{"compound": "I4/mcm Mo5Si3(110) on F-43m InP(110)", "method": "r2SCAN+rVV10 with HSE06 band edges", "remark": "this method failed a lab check: a barrier's change between two metals on one substrate", "barrier height Φ_Bn [eV]": 0.499, "barrier height Φ_Bp [eV]": 0.883}
{"compound": "orthorhombic Nb5B6 (010)/orthorhombic NiSi (011)", "method": "r2SCAN+rVV10", "work of separation (WoS) [J/m²]": 4.25, "minimum distance across the interface d_min [angstrom]": 2.14, "contact potential difference (CPD) [eV]": -1.04}
{"compound": "hexagonal Ti2GaN (10-10)/rhombohedral KLaS2 (10-14) interface", "method": "r2SCAN+rVV10 with HSE06 band edges", "remark": "this method failed a lab check: a barrier's change between two metals on one substrate", "barrier height Φ_Bn [eV]": 0.597, "barrier height Φ_Bp [eV]": 2.85}
{"compound": "NiAl on In2AsP(001)", "method": "r2SCAN", "interface energy per unit area [J/m²]": 1.18}
{"compound": "cubic V (110)/hexagonal Sm (0001), coincidence cell 2", "method": "r2SCAN+rVV10", "work of separation (WoS) [J/m²]": 3.21, "minimum distance across the interface d_min [angstrom]": 2.83, "contact potential difference (CPD) [eV]": 1.61}
{"compound": "ML GeS contacted by WSi2 (110)", "method": "r2SCAN+rVV10", "remark": "the sheet didn't stay whole", "work of adhesion W_adh for rigid separation [J/m²]": 1.55, "out-of-plane spacing between the 2D layer and the electrode [angstrom]": 2.48, "contact work function [eV]": 4.29, "sheet-induced vacuum level shift [eV]": -0.0839}
{"compound": "Sb2Te2Se/GeI2 heterobilayer", "method": "r2SCAN+rVV10 with HSE06 band edges", "conduction band offset ΔE_c (positive if lower in GeI2) [eV]": -0.831}
{"compound": "Cmcm TiSi2(010) on I-42m Zr3GeO8(001)", "method": "r2SCAN+rVV10 with HSE06 band edges", "remark": "this method failed a lab check: a barrier's change between two metals on one substrate", "barrier height Φ_Bn [eV]": 0.912, "barrier height Φ_Bp [eV]": 4.80}
{"compound": "ZnS0.625Se0.375/Zn0.5625Mg0.4375S0.625Se0.375 heterojunction, pseudomorphic on Zn0.5625Mg0.4375S0.625Se0.375(001)", "method": "HSE06 + SOC", "conduction band offset ΔE_c (positive if lower in ZnS0.625Se0.375) [eV]": 0.121, "valence band offset ΔE_v (positive if lower in Zn0.5625Mg0.4375S0.625Se0.375) [eV]": 0.397, "calculated band gap E_g of ZnS0.625Se0.375 [eV]": 2.72, "calculated band gap E_g of Zn0.5625Mg0.4375S0.625Se0.375 [eV]": 3.24}
{"compound": "cubic PtP2 (100)/tetragonal PbTiO3 (100)", "method": "r2SCAN+rVV10", "work of separation (WoS) [J/m²]": 1.12, "minimum distance across the interface d_min [angstrom]": 1.62, "interface dipole barrier [eV]": 1.70}
{"compound": "hexagonal WN (0001)/orthorhombic Cu3PSe4 (010) interface", "method": "r2SCAN+rVV10 with HSE06 band edges", "remark": "this method failed a lab check: a barrier's change between two metals on one substrate", "barrier height Φ_Bn [eV]": 0.439, "barrier height Φ_Bp [eV]": 0.633}
{"compound": "hexagonal Ti (0001)/tetragonal SrO2 (001) interface", "method": "r2SCAN+rVV10 with HSE06 band edges", "remark": "this method failed a lab check: a barrier's change between two metals on one substrate", "barrier height Φ_Bn [eV]": 1.58, "barrier height Φ_Bp [eV]": 3.13}